First-principles data

(Sr, W) co-doped monoclinic Hf0.5Zr0.5O2 (P21/c) with 6.25% Sr and 6.25% W on the cation sites, unstressed, disorder represented by a single Hf14Zr14Sr2W2O64 quasirandom cell by LDA (remark: not checked against measurements) -> minimum pseudocubic lattice parameter 5.093 Å, bpc (apc ≤ bpc ≤ cpc) 5.187 Å, longest pseudocubic axis 5.230 Å
P42/nmc tetragonal Hf0.5Zr0.5O2, K on 6.25% of cation sites, compensating O vacancies on 4.69% of O sites, unstressed, disorder represented by a single Hf15Zr15K2O61 quasirandom cell by LDA (remark: not checked against measurements; the tetragonal cell is distorted, and is tetragonal only on average) -> minimum pseudocubic lattice parameter 5.060 Å, bpc (apc ≤ bpc ≤ cpc) 5.066 Å, longest pseudocubic axis 5.102 Å